Simulation summary

| Formula | Space group | Case | Theory | Remark | Workfunction [eV] | measured |
|---|---|---|---|---|---|---|
| monoclinic Ge4Ta3Zr2(010) slab | #14 | 10.4 Å slab | r2SCAN | - | 3.6 | - |
| tetragonal AgCa5(110) slab | #123 | 10.6 Å slab | HSE06 | - | 2.8 | - |
| Sr3Au2Ga4 | C2/m | (010) surface, 6.7 Å film | HSE06 | - | 3.2 | - |
| tetragonal NOSbTh2(100) slab | #119 | 10.0 Å slab | SCAN+rVV10 | - | 3.0 | - |
| orthorhombic PtZn3(100) slab | #59 | 4.4 Å slab | optB88-vdW | - | 4.3 | - |
| tetragonal Cr4Mo(100) slab | #87 | 9.7 Å slab | r²SCAN+rVV10 | - | 4.5 | - |
| NbRh | P21/m | (010) surface, 9.1 Å film | r2SCAN | - | 4.5 | - |
| tetragonal MoTaW2(110) slab | #99 | 4.5 Å slab | r²SCAN+D3(BJ)-ATM | - | 4.6 | - |
| PtAgBi2 | P-3m1 | (11-20) surface, 8.9 Å film | HSE06 | - | 4.4 | - |
| tetragonal Ag4Al2La(100) slab | #139 | 10.4 Å slab | r2SCAN | - | 3.8 | - |
| orthorhombic Au8Hf2Zn(010) slab | #71 | 9.8 Å slab | N12 | - | 4.5 | - |
| cubic Te(311) slab | #221 | 9.5 Å slab | LDA | - | 4.9 | Te (A8, P3121): work function 4.73 eV (thermionic) |
| NbCuSn | Pnma | (010) surface, 5.8 Å film | PBEsol | - | 4.6 | - |
| orthorhombic Cr5V(010) slab | #65 | 6.0 Å slab | rev-vdW-DF2 | - | 5.1 | - |
| monoclinic La6PtSe5(010) slab | #12 | 12.8 Å slab | PBEsol | - | 2.7 | - |
| MnGaSn | I4/mmm | (001) surface, 6.1 Å film | HSE06 | doubtful | 4.7 | - |
| tetragonal Ir2PtTi3(110) slab | #123 | 8.1 Å slab | rev-vdW-DF2 | - | 4.3 | - |
| hexagonal GaPd2Sc(10-10) slab | #194 | 7.4 Å slab | r2SCAN | - | 3.9 | - |
| Hf2TiIrO8 | - | (010) film, about 10 Å thick ({110} on the underlying tetragonal axes), with Se for the outermost O | PBEsol | - | 5.3 | - |
| rhombohedral HfN2Y(11-20) slab | #166 | 9.8 Å slab | PBEsol | - | 2.7 | - |
| hexagonal AlC2GeNb4(11-20) slab | #187 | 4.7 Å slab | r2SCAN | - | 3.9 | - |
| monoclinic Ni7Zn3(010) slab | #12 | 3.6 Å slab | PBEsol | - | 4.8 | - |
| tetragonal RuV4W(101) slab | #123 | 11.3 Å slab | vdW-DF3-opt1 | - | 4.1 | - |
| hexagonal BaGa3(10-11) slab | #194 | 10.9 Å slab | HISS+SOC | doubtful: this k-mesh is coarse for a metal | 3.5 | - |